Computed values

formula & symmetry & method & result \\
\hline
rhombohedral BiS$_2$SbSe & R3m, no. 160 & r2SCAN+rVV10 & volume 26 Å3/atom \\
orthorhombic CHPO & Pmn2$_1$, no. 31 & r²SCAN & formation energy from the elements -0.7 eV/atom \\
monoclinic K$_2$Se$_4$Te & C2/m, no. 12 & r2SCAN+rVV10 & theoretical density 4.18 g/cm^3; energy above the lowest-energy combination of other phases -25 meV per atom; cohesive energy 2.90 eV/atom \\
tetragonal B$_3$C$_2$Ni$_2$Sc$_2$ & I4/mmm, no. 139 & r²SCAN & magnetic moment per atom 0.0 Bohr magnetons per atom \\
tetragonal B$_2$Rh$_2$Th & I4/mmm, no. 139 & r²SCAN & phonon-limited resistivity at 300 K along the most conductive direction (r2SCAN) 7.44 μΩ·cm; maximum-to-minimum directional resistivity ratio from the r²SCAN functional 3.36; phonon contribution to the resistivity at 77 K (Ziman formula, r2SCAN meta-GGA) 2.12 μΩ·cm; phonon-limited temperature coefficient of resistivity α (r2SCAN, 300 K) 0.393 % per K; electron transport lifetime τ$_{tr}$ at 300 K (Drude model, r2SCAN) 16.4 fs; unscreened plasma frequency ω$_p$ from the r²SCAN functional 4.62 eV \\
monoclinic Ba$_5$O$_9$Zr$_2$ & P2/c, no. 13 & HSE06 & computed VBM–CBM gap 4.5 eV \\
tetragonal H$_4$Li$_2$Mg & I4/mmm, no. 139 & DD-RSH-CAM & computed DD-RSH-CAM E$_g$(min. direct) − E$_g$(fundamental) 0.29 eV \\
TmPd2Si2 & I4/mmm & r²SCAN & formation energy from the elements -0.9 eV/atom \\